{"compound": "Ca2Ga(CN2)2N", "space_group": "Cm, monoclinic", "method": "PET-MAD, harmonic, on a structure that the potential relaxed and DFT didn't", "MLIP-predicted lowest ω_opt(Γ) (< 0 if imaginary) [cm^-1]": 8, "ω_max(Γ) (MLIP, no LO-TO splitting) [cm^-1]": 2095, "MLIP-predicted frequency of the softest cell-doubling mode (negative for an unstable mode) [cm^-1]": 3, "largest imaginary phonon frequency from a machine-learning potential (given as negative, 0 if none) [cm^-1]": 0, "highest phonon wavenumber calculated with a machine-learning force field [cm^-1]": 2145, "average vibrational frequency calculated with a machine-learned force field [cm^-1]": 501}
{"compound": "Al2Sn2O5", "space_group": "P2/c", "method": "PET-MAD, harmonic, on a structure that the potential relaxed and DFT didn't", "MLIP-predicted lowest ω_opt(Γ) (< 0 if imaginary) [cm^-1]": 78, "ω_max(Γ) (MLIP, no LO-TO splitting) [cm^-1]": 717, "MLIP-predicted frequency of the softest cell-doubling mode (negative for an unstable mode) [cm^-1]": 14, "largest imaginary phonon frequency from a machine-learning potential (given as negative, 0 if none) [cm^-1]": 0, "highest phonon wavenumber calculated with a machine-learning force field [cm^-1]": 767, "average vibrational frequency calculated with a machine-learned force field [cm^-1]": 383}
{"compound": "ZrSnSiO6", "space_group": "C2/m, monoclinic", "method": "PET-MAD, harmonic, on a structure that the potential relaxed and DFT didn't", "MLIP-predicted lowest ω_opt(Γ) (< 0 if imaginary) [cm^-1]": 45, "ω_max(Γ) (MLIP, no LO-TO splitting) [cm^-1]": 1067, "MLIP-predicted frequency of the softest cell-doubling mode (negative for an unstable mode) [cm^-1]": 22, "largest imaginary phonon frequency from a machine-learning potential (given as negative, 0 if none) [cm^-1]": 0, "highest phonon wavenumber calculated with a machine-learning force field [cm^-1]": 1069, "average vibrational frequency calculated with a machine-learned force field [cm^-1]": 438}
{"compound": "Lu2VO5", "space_group": "Pnma", "method": "PET-OMat, harmonic, on a structure that the potential relaxed and DFT didn't", "MLIP-predicted lowest ω_opt(Γ) (< 0 if imaginary) [cm^-1]": 69, "ω_max(Γ) (MLIP, no LO-TO splitting) [cm^-1]": 882, "MLIP-predicted frequency of the softest cell-doubling mode (negative for an unstable mode) [cm^-1]": 40, "largest imaginary phonon frequency from a machine-learning potential (given as negative, 0 if none) [cm^-1]": 0, "highest phonon wavenumber calculated with a machine-learning force field [cm^-1]": 882, "average vibrational frequency calculated with a machine-learned force field [cm^-1]": 341}